{"compound": "Sb2Te3", "system": "Te knock-on, tetradymite structure, primary knock-on atom coordinated by 3 Sb, 140-atom simulation cell at 0 K with the r2SCAN+rVV10 lattice, Miller-Bravais recoil direction [0.93 -1 0.07 -0.01], 36° from the nearest bond direction, straight-line path passing 1.8 Å from the Sb atom 2.4 Å ahead, single 8.29 eV recoil event", "method": "r2SCAN molecular dynamics", "distance of the struck atom from its site (at 81.26 fs) [Å]": 2.05, "distance of the struck atom from its site (at 118.36 fs) [Å]": 2.62, "distance of the struck atom from its site (at 177.77 fs) [Å]": 3.22, "distance of the struck atom from its site (at 267.77 fs) [Å]": 3.41, "distance of the struck atom from its site (at 395.27 fs) [Å]": 4.09, "distance of the struck atom from its site (at 590.27 fs) [Å]": 5.01}
{"compound": "AlN", "space_group": "P63mc", "system": "recoiling Al atom, wurtzite structure, bonded to 4 N, 192-atom cell at 0 K, kicked about 3° off [000-1], 69° from pointing at a bonded neighbour, on a line that passes 0.2 Å from the N atom 3.1 Å ahead, one trajectory after a recoil of 106 eV", "method": "r2SCAN molecular dynamics", "distance of the struck atom from its site (at 405.61 fs) [Å]": 4.78}
{"compound": "Si2N2O", "system": "O knock-on, sinoite structure, c < b < a, PKA bonded to 2 Si, 200-atom supercell, 0 K, recoil along [-0.39 1 -0.21], 48° from the direction to a bonded neighbor, impact parameter 0.6 Å with the N atom 2.6 Å ahead, single trajectory, PKA energy 22.6 eV", "method": "r2SCAN molecular dynamics", "distance of the struck atom from its site (at 27.6 fs) [Å]": 3.04, "distance of the struck atom from its site (at 41.95 fs) [Å]": 4.01, "distance of the struck atom from its site (at 63.44 fs) [Å]": 4.61, "distance of the struck atom from its site (at 92.28 fs) [Å]": 5.05, "distance of the struck atom from its site (at 138.72 fs) [Å]": 5.32, "distance of the struck atom from its site (at 210.78 fs) [Å]": 5.49}